Simulation summary

| Compound | Symmetry | Case | Functional | Remark | Result |
|---|---|---|---|---|---|
| adsorbate-free Rh(111) | - | C atom (in C5H4; bonded to 2 C, and to 3 Rh of the surface) of the adsorbed product of the step C5H5* → C5H4* + H* (earlier: Cp is adsorbed alone), coverage = 1.01/nm2 | r2SCAN+rVV10 | the product may have lower forms | bond length C-C 1.47 Å; shortest bond length C-Rh (to the surface) 2.03 Å; longest bond length C-Rh (to the surface) 2.37 Å; height above the adsorbate-free surface's top heavy atom 1.7 Å |
| molybdenite (MoS2) | P63/mmc, no. 194 | pair made of carbon substituting for sulfur and carbon substituting for sulfur, D3h-symmetric center with q = -2, 2H host with measured lattice constants | RPBE | - | bond length C-C (at the defect) 1.677 Å |